Simulation summary

compound  system  method  remark  result
am-Ga2O3  Ga atom (neighbours O at 1.85, 1.87 and 1.91 Å; nearest metal Ga at 2.93 Å; 1.68 Å from the defect) with the most spin in its sphere at an O vacancy (charge +1; the missing O was bonded to 3 Ga; nearest metals Ga at 1.7 Å, Ga at 2.1 Å, Ga at 2.4 Å, Ga at 2.6 Å and Ga at 3.3 Å)  HSE06 on r2SCAN geometries  a learned potential made the glass; this form is never the stable one in HSE06  local s spin magnetization inside the PAW sphere 0.153 electrons; np↑ − np↓ within the atomic PAW sphere 0.129 electrons; d contribution to the atomic spin moment inside the PAW sphere 0.007 electrons
reaction of adsorbed Mo(NH3)Cl4 to form adsorbed Mo(HCl)(NH2)Cl3 at the molybdenum/nitrogen-terminated (001) face of beta-phase Mo2N  -  rev-vdW-DF2  this method puts whole depositions too far uphill  reaction energy E_rxn, non-interacting separate adsorbates 1.17 eV
cleavage of the Zr–O bond by H2O2 (O–O bond retained) in water for the Zr(OH)3-OZr(OH)3 cluster model of ZrO2  3 further explicit waters, etchant at 1 mol/L, a path on which the metal first binds the new group  ωB97M-V/C-PCM//B3LYP-D4  this method missed its lab check; includes the metal's uptake of water; the metal may hold too few waters; forms with a further bridge, which can be much lower, were left out  Gibbs free energy of the third intermediate (bond intact, new non-water ligand on the metal) relative to the separated reactants at 25 °C -132.7 kJ/mol; G(TS4) − G(separated reactants) for Zr-O cleavage at 25 °C -54.6 kJ/mol; G(product complex) − G(separated reactants) at 25 °C -109.8 kJ/mol
the gas-phase dissociative ionization e⁻ + Mo(CO)(NH3) → Mo(NH3) + CO⁺ + 2 e⁻  -  ωB97M-V//ωB97X-D3(BJ)  not checked against measurements; a ground state's spin is unsure  thermodynamic threshold (T = 0 K) 15.40 eV